1. PNO (Cc): GLLB-SC me* 1.25 m0
2. anticotunnite lithia, +3% (100) biaxial strain: AM05 me* 0.73 m0
3. AuRhS2 (P2/c): DFT-r2SCAN (remark: doubtful) me* 0.17 m0
4. AgHBr2 (I4/mcm): SG4 me* 0.19 m0
5. TiSeO (P31): DFT-PBEsol me* 1.44 m0
6. ScIn2GaN4 (Cmmm): DFT-r2SCAN me* 0.16 m0
7. Sc2Ge2S7 (C2/m): LAK me* 0.33 m0
8. Ga2Al2PAs3 (P3m1), +2% strain applied along the [0001] axis: SCAN (remark: doubtful) me* 0.33 m0
9. ZnHgV2O7 (C2), C2 order with 33% unlike pairs: DFT-PBEsol (remark: doubtful: two programs disagree under PBEsol) me* 1.28 m0
10. Si4GeSSe9 (Cm): r2SCAN+D3(BJ) me* 0.64 m0
11. MgGa2GeO6 (R3): DFT-PBEsol me* 0.26 m0
12. 2H-BaNiO3 (P63/mmc): TPSS me* 1.41 m0
13. Cd6ZnS2Se5 (R3m), -2.4% (0001) biaxial strain: DFT-PBEsol me* 0.07 m0
14. KNaUCl6 (Cm): DFT-r2SCAN (remark: doubtful) me* 8.22 m0
15. C5H5BO4 (P2_1/c), -1.2% (001) biaxial strain: rVV10 me* 5.04 m0
16. BaAgPO4 (P-42c): DFT-r2SCAN me* 0.53 m0
17. CaPdO3 (P6_3/mmc): SCAN me* 0.92 m0
18. BaRhAsO6 (P-31c): DFT-r2SCAN me* 2.88 m0
19. ilmenite-type zinc metastannate, -2% strain applied along the [0001] axis: mBJ me* 0.31 m0
20. K2Na2PoSe (P4/nmm): DFT-r2SCAN me* 0.22 m0
21. Li3AcBi2 (P-3m1): DFT-r2SCAN me* 0.29 m0
22. MgCdZn4S6 (Cm): vdW-DF-C09 me* 0.17 m0
23. K6Fe2O5 (Cm), +0.8% strain applied along the [001] axis: DFT-PBEsol (remark: doubtful) me* 1.65 m0
24. HfMnIrGe (F-43m): MS2 me* 0.36 m0